First-principles data

formula & symmetry & method & remark & E$_{form}$ [eV atom⁻¹] & measured \\
\hline
Ta$_2$TiSiC$_4$ & P3m1, No. 156 & r2SCAN+SOC & doubtful: it includes the strain energy of another functional's geometry & -0.17 & - \\
USn3 & Pm-3m & MACE-MPA-0 (machine-learned potential) & not the ground state & -0.13 & formation enthalpy = -96.6 kJ/mol (298 K) \\
MgRuCoSi & F$\bar{4}$3m, No. 216 & LDA & doubtful: it includes the strain energy of another functional's geometry & -0.39 & - \\
CaScPt2Al & I-4m2 & r2SCAN+SOC & - & -1.10 & - \\
Cs$_2$Ag$_4$BrCl$_5$ & Amm2, No. 38 & r2SCAN & - & -1.14 & - \\
Au6AgIn2 & P42/mnm & HSE06 & doubtful: it includes the strain energy of another functional's geometry & -0.14 & - \\
B$_4$TeSe$_3$S$_4$ & P1, No. 1 & vdW-DF3-opt2 & doubtful: it includes the strain energy of another functional's geometry & -0.17 & - \\
Ta$_2$Nb$_2$CN$_3$ & Cm, No. 8 & PET-OMat-S (machine-learned potential) & - & -0.96 & - \\
BaMgAuZn & R3m & r2SCAN+SOC & - & -0.47 & - \\
HfSnGe$_2$O$_8$ & Cmmm, No. 65 & PBEsol & - & -2.11 & - \\
Y$_3$Ir & Pnma, No. 62 & r2SCAN+SOC & doubtful: it includes the strain energy of another functional's geometry & -0.62 & - \\
MgYPd5AsP & P4mm & LAK & - & -0.73 & - \\